DFT results

Compound, Space group, System, Functional, Result, observed
HfSiO4, Cmmm, -, BLYP, calculated band gap Eg 1.9 eV, HfSiO4 (amorphous): band gap 6.0 eV
InAs, -, "slab cut parallel to the (110) plane, t ≈ 9 Å, outermost As atoms replaced with P", HSE06@PBE, conduction band minimum below the vacuum level 4.0 eV, -
Si3CSn2, Imm2, -, DFT (PBEsol), volume 20 Å³ per atom, -
GaSn, I-4m2, -, DFT-LDA, calculated band gap Eg 0.0 eV, -